DFT results

* β-Si3N4, substitutional carbon impurity at the silicon site, charge -3, spin 1/2, about C1 symmetry, nucleus: C with 2 N at 1.45 Å and 1 Si at 1.94 Å, part of the defect and with the most spin: r²SCAN on HSE06 geometries (remark: this charge is never the stable one) integrated spin magnetization in the atom's Voronoi volume 0.694 electrons
* c-Si, silicon vacancy next to the oxygen interstitial, charge +1, spin 1/2, about C2v symmetry, nucleus: Si with 4 Si at 2.36 Å, 5.74 Å from the atom with the most spin, mean of 4 alike: PBEsol on HSE06 geometries (remark: another electronic state than HSE06's) integrated spin magnetization in the atom's Voronoi volume 0.008 electrons
* low quartz (SiO2), vacancy on the oxygen sublattice, charge +1, spin 1/2, about C1 symmetry, nucleus: Si with 4 O at 1.58 to 1.82 Å, part of the defect, 4.45 Å from the atom with the most spin: HSE06 (remark: this charge is never the stable one) integrated spin magnetization in the atom's Voronoi volume 0.001 electrons
* monoclinic HfO2 (P21/c), B on Hf's site, charge 0, spin 1/2, about C1 symmetry, nucleus: Hf with 7 O at 2.03 to 2.25 Å, 4.22 Å from the atom with the most spin: r²SCAN on HSE06 geometries integrated spin magnetization in the atom's Voronoi volume 0.008 electrons
* 4H-SiC (P63mc), substitutional nickel impurity at the silicon site, 4H polytype, charge 0, spin 1, on the hexagonal site of Si, about Cs symmetry, nucleus: C with 4 Si at 1.88 to 1.89 Å, 4.74 Å from the atom with the most spin, mean of 2 alike: r²SCAN on HSE06 geometries integrated spin magnetization in the atom's Voronoi volume 0.021 electrons